Calculations on AgAu9In2 [P4/mmm, No. 123] with r2SCAN meta-GGA yield an E_form of -0.1 eV atom⁻¹. With r2SCAN with HSE06 band edges, we obtain for the V_Be defect in BeS5Zn4 [I-4m2, No. 119] an unpaired-spin count for q = +2 of 0.00, an unpaired-spin count for q = -1 of 1 and an unpaired-spin count for q = -2 of 0.00.